DFT results

Compound; Space group; Method; Result
monoclinic MgNi2O3; C2/m; DFT-r2SCAN; volume 9 Å³ per atom
rhombohedral RbIrS2; R-3m; SOGGA; "hole mass (harmonic mean over directions) 0.785 m_e; shear modulus (Hill average) 44.85 GPa; Young's modulus (Hill average) 113.2 GPa; elastic constant C11 186.6 GPa; elastic constant C12 55.52 GPa"